Calculated properties

With r2SCAN meta-GGA, we obtain for MnZn2 in I41/amd, #141 a L* of 83, an a* of -1, a b* of 4 and a CIE 1976 a,b chroma of 5.
With r2SCAN+U, we obtain for NiAu2InO6 in C2/c, #15 a first-order pressure coefficient of the electronic gap of 21.8 meV/GPa, a computed volume deformation potential of the band gap aV of -2.71 eV, a computed V(∂Eg^dir/∂V) of -3.54 eV, a logarithmic volume derivative of the magnetic moment of 1.36 and a hydrostatic bulk modulus of 124 GPa.